Calculated properties

| formula | space group | system | functional | remark | result |
|---|---|---|---|---|---|
| SiO2-covered Si(110) | - | O atom (bonded to 2 Si at 1.61 to 1.65 Å with an angle of 135°; 3.3 Å from the defect's centre; 0.5 Å into the amorphous SiO2 from the interface) at a Si dangling bond (backed by three Si, a centre of the Pb family) (charge 0; spin moment 1 μB; 1.0 Å into the Si from the interface) in a stack | PBEsol ΔSCF on HSE06 geometries | atoms' shifts narrowly missed their lab check; one small model of the interface; the mean of any spin-split line | core-level O 1s binding-energy shift (relative to the same atom without the defect) -0.02 eV |
| TiN(001)/m-HfO2(010)/TiN(001) stack | - | O atom (bonded to 1 Ti at 2.02 Å and 2 Hf at 2.02 to 2.09 Å; 2.7 Å from the defect's centre; 2.0 Å into the monoclinic HfO2(010) from the electrode's outer plane) at C on O's site (2.2 Å into the monoclinic HfO2(010) from the electrode's outer plane) in a stack | PBEsol ΔSCF on r2SCAN geometries | atoms' shifts narrowly missed their lab check; one small model of the interface; the stack has a lower, rebuilt form; includes a wider rearrangement of the stack; the shift's zero is unsure by a few tenths of an eV | core-level O 1s binding-energy shift (relative to the mean line 3 to 5.5 Å from the metal in the monoclinic HfO2(010) without the defect) -0.87 eV; initial-state part of the O 1s shift (relative to the mean line 3 to 5.5 Å from the metal in the monoclinic HfO2(010) without the defect) -0.43 eV; final-state (screening) part of the O 1s shift (relative to the mean line 3 to 5.5 Å from the metal in the monoclinic HfO2(010) without the defect) -0.44 eV |
| amorphous indium gallium zinc oxide with an atomic ratio of In:Ga:Zn = 2:3:1 | - | O atom (neighbours Ga at 1.87 Å (which has 4 O), Ga at 1.96 Å (4 O), In at 2.18 Å (5 O); 2.03 Å from the defect) at an O vacancy holding one H (charge +1; as H on metal; the missing O was bonded to 1 In, 2 Ga and 1 Zn; nearest metals Ga at 2.0 Å, Ga at 2.2 Å, Zn at 2.2 Å, In at 2.6 Å and Ga at 2.9 Å) | HSE06 ΔSCF on r2SCAN geometries | not checked against measurements; a learned potential made the glass; includes a lasting rearrangement of the glass; without the cell's charged background, about 0.2 eV higher per unit of positive charge | core-level O 1s binding-energy shift (relative to its element's mean in the defect-free film) 0.72 eV |
| amorphous InGaZnO4 | - | O atom (of a hydroxyl; neighbours Zn at 1.98 Å (which has 4 O), In at 2.32 Å (6 O), In at 2.37 Å (7 O); H at 0.990 Å; 0.99 Å from the defect) at interstitial H (charge -1; as a hydroxyl; nearest metals In at 2.6 Å, Zn at 2.6 Å, Ga at 2.7 Å, In at 2.7 Å and In at 2.7 Å) | LAK ΔSCF on r2SCAN geometries | a learned potential made the glass; metals trap two of the electrons, and in HSE06 such forms are almost never as stable as charge +1; without the cell's charged background, about 0.2 eV higher per unit of positive charge | core-level O 1s binding-energy shift (relative to its element's mean in the defect-free film) 0.07 eV |
| amorphous indium gallium zinc oxide with an atomic ratio of In:Ga:Zn = 1:3:2 | - | O atom (of a hydroxyl; neighbours Ga at 1.88 Å (which has 4 O), Zn at 1.97 Å (4 O), Zn at 2.39 Å (5 O); H at 0.981 Å; 0.98 Å from the defect) at interstitial H (charge +1; as a hydroxyl; nearest metals Ga at 2.3 Å, Zn at 2.4 Å, Zn at 2.7 Å, Zn at 2.7 Å and Ga at 3.2 Å) | r2SCAN ΔSCF | a learned potential made the glass; without the cell's charged background, about 0.2 eV higher per unit of positive charge | core-level O 1s binding-energy shift (relative to its element's mean in the defect-free film) 2.09 eV |
| a-ZrO2 on a-Al2O3 | - | O atom (bonded to 3 Al at 1.73 to 2.00 Å; 4.0 Å from the defect's centre; 2.6 Å into the amorphous Al2O3 from the interface) at interstitial H (charge -1; 0.3 Å into the amorphous ZrO2 from the interface) in a stack | r2SCAN ΔSCF on HSE06 geometries | atoms' shifts narrowly missed their lab check; one small model of the interface | core-level O 1s binding-energy shift (relative to the same atom without the defect) -0.21 eV |
| amorphous SiO2 surface at a coverage of 4.1 Si-CH3 groups per nm² | - | O atom (in C3H6O; bonded to C, and to Si of the surface) of reacted acetone (turned into C4H9O (with CH3 from the slab, on Si)), adsorbed at a surface density of 0.69 × 10¹⁴ per cm² | PBEsol ΔSCF on r2SCAN+rVV10 geometries | not checked against measurements; one small patch, and a learned potential made the glass; other products may be lower | core-level O 1s binding-energy shift (relative to O bonded to C in gaseous acetone) -0.84 eV |
| rutile SnO2 | P42/mnm | vacancy of Sn next to interstitial H, charge -3, atom: O with 2 Sn at 1.93 to 1.95 Å, 2.2 Å from the defect | PBEsol ΔSCF on r2SCAN geometries | such values missed their lab check | core-level O 1s binding-energy shift (relative to the perfect crystal) -2.47 eV |
| β-Si3N4 | P63/m | O on N's site next to interstitial O, charge -1, on the N site with 3 Si at 1.73 Å, atom: O with 2 Si at 1.61 to 1.93 Å, part of the defect | r2SCAN ΔSCF | such values missed their lab check | core-level O 1s binding-energy shift (relative to O on N's site at charge +1) -4.84 eV; initial-state part of the O 1s shift (relative to O on N's site at charge +1) -4.82 eV; final-state (screening) part of the O 1s shift (relative to O on N's site at charge +1) -0.02 eV |
| non-crystalline Al2O3 carrying 7.2 OH per nm² of surface | - | O atom (in a molecule with no bond to the surface; bonded to H and C; donating an H bond to O) of intact adsorbed CF3COOH, adsorbed at a surface density of 0.90 × 10¹⁴ per cm² | r2SCAN ΔSCF on r2SCAN+rVV10 geometries | not checked against measurements; one small patch, and a learned potential made the glass; the surface is metastable, as it has a lower form; at best metastable, as a reacted form is lower | core-level O 1s binding-energy shift (relative to O bonded to H and C in gaseous CF3COOH) -2.83 eV; initial-state part of the O 1s shift (relative to O bonded to H and C in gaseous CF3COOH) -1.33 eV; final-state (screening) part of the O 1s shift (relative to O bonded to H and C in gaseous CF3COOH) -1.50 eV |
| m-hafnium(IV) oxide | - | sulfur incorporated on the oxygen sublattice (SO), charge 0, on the O site with 3 Hf at 2.04 to 2.14 Å, atom: O with 4 Hf at 2.08 to 2.26 Å, 4.3 Å from the defect | PBEsol ΔSCF on r2SCAN geometries | such values missed their lab check | core-level O 1s binding-energy shift (relative to the same site in the perfect crystal) 0.29 eV; core-level O 1s binding-energy shift (relative to the mean over O's sites in the perfect crystal) 0.52 eV |
| amorphous HfO2 on amorphous Al2O3 | - | O atom (bonded to 1 Al at 1.83 Å and 2 Hf at 2.06 to 2.12 Å; 1.6 Å from the defect's centre; 1.3 Å into the amorphous HfO2 from the interface) at an O vacancy (charge +2; 1.7 Å into the amorphous HfO2 from the interface) in a stack | HSE06 ΔSCF | atoms' shifts narrowly missed their lab check; one small model of the interface; includes a wider rearrangement of the stack | core-level O 1s binding-energy shift (relative to the same atom without the defect) 0.34 eV |